First-principles data

H-terminated Si(001)-2×1 (except at the reaction site), reaction SiF4(g) → SiF3* + F* (dissociative adsorption) at the two atoms of one dimer (bare Si and bare Si), cell area 2.36 nm² | r2SCAN+rVV10 | length of the new Si-Si bond in the product: 2.32 Å | newly formed F–Si bond distance in the final state: 1.61 Å